First-principles data

compound	symmetry	method	result
Ti3Te2O12	P-3	r2SCAN	theoretical density 4.54 g cm⁻³; cohesive energy Ec 5.21 eV atom⁻¹
Li7YZr2N6	P-31m	HSE06	calculated band gap Eg 2.6 eV